First-principles data

Within MACE-MPA-0 (machine-learned potential), TiAlTa2O8 [P2] is found to have a bulk modulus B of 190 GPa.